Calculated properties

| Crystal | Space group | System | Theory | Remark | Ionization potential [eV] |
|---|---|---|---|---|---|
| Lu₂Ba₃O₆(1 0 1) slab | No. 139 | d_slab = 12.6 Å | r2SCAN+rVV10 | - | 4.2 |
| Ca2WO5 | C2 | (001) surface, 10.7 Å film | HSE06 | - | 6.4 |
| SnSe | - | substitutional Ga impurity at the Sn site in a sheet, 1 in every 18 substituted | r2SCAN | - | 4.3 |
| Bi2Se2Te | - | S substituting for Se (3-fold site) in a sheet, 12.5% S | BLYP | doubtful | 5.1 |
| H₄NI phase III | - | two-dimensional structure, 2L | HSE06+D3 | - | 7.4 |
| EuRbS₂(112̄0) slab | No. 166 | d_slab = 8.3 Å | HISS | doubtful: this k-mesh is coarse for a metal | 5.1 |
| SnSr₅Se₆(0 1 0) slab | No. 12 | d_slab = 6.5 Å | PBEsol | - | 3.2 |
| V₃SrO₈(1 1 0) slab | No. 12 | d_slab = 4.7 Å | HSE06 | - | 7.7 |
| SiSn(0 1 0) slab | No. 58 | 12.7-Å-thick slab passivated with hydrogen | PBEsol | - | 4.4 |
| Ba4CaF10 | I4/m | (100) surface, 9.5 Å film | PBEsol | - | 5.2 |
| GaCrSe₃ | No. 11 | two-dimensional structure, 2L | HISS | - | 6.3 |
| AlGa₂As₃(101̄0) slab | No. 157 | d_slab = 6.0 Å | PBEsol | - | 5.4 |
| InGa2AlP4 | P3m1 | (11-20) surface, 5.9 Å film | r2SCAN | - | 5.9 |
| KGeVCl₆(112̄0) slab | No. 149 | d_slab = 13.0 Å | r2SCAN | - | 6.0 |
| AlIn₂As₂Sb(1 0 0) slab | No. 119 | d_slab = 4.3 Å | HSE06 | - | 5.1 |
| RuSbAs(0 1 0) slab | No. 14 | d_slab = 6.4 Å | r2SCAN | - | 5.0 |
| NiCoLa₂O₆(112̄0) slab | No. 148 | d_slab = 10.9 Å | HSE06 | - | 6.3 |
| Mg₂SiO₄(0 0 1) slab | No. 70 | d_slab = 13.5 Å | AM05 | - | 6.7 |
| Cd₂PbSeTe₂(0 1 0) slab | No. 8 | d_slab = 6.8 Å | r2SCAN | - | 5.2 |
| Zn₃Mg₃S₅Se(0 1 0) slab | No. 8 | d_slab = 17.7 Å | HSE06 | - | 6.7 |
| Cs3H2F | I4/mmm | (100) surface, 4.3 Å film | HLE17 | - | 4.2 |
| Ca2SnO4 | Pbam | (100) surface, 8.6 Å film | HSE06 | - | 6.5 |
| Na₂RbCs₃As₂(112̄0) slab | No. 156 | d_slab = 8.1 Å | MS-B86bl | - | 2.0 |
| InAlS2Se | Cmc21 | sheet, 2 layers | LDA | - | 6.6 |
| Sr₃SeTe₂(1 0 0) slab | No. 71 | d_slab = 9.1 Å | HSE06 | - | 4.7 |
| CuMnBiSe3 | P21/m | (010) surface, 7.8 Å film | PBEsol | not the ground state | 4.8 |
| Sc₂YN₃(1 0 0) slab | No. 129 | d_slab = 6.5 Å | PBEsol | - | 3.2 |
| HgCuAgSiS₄(1 0 0) slab | No. 82 | d_slab = 5.5 Å | LDA | - | 5.9 |
| Hf2ZrTiSe8 | C2/m | sheet, 3 layers | r2SCAN+D3(BJ) | - | 5.8 |
| RuCa₂H₆(1 1 1) slab | No. 225 | d_slab = 16.4 Å | r2SCAN+D3(BJ)-ATM | - | 4.1 |
| Pd₂MnO₆ | No. 162 | two-dimensional structure, 2L | HSE06 | - | 9.0 |
| SnBe₂SiP₄(1 0 0) slab | No. 82 | d_slab = 5.2 Å | LDA | - | 4.8 |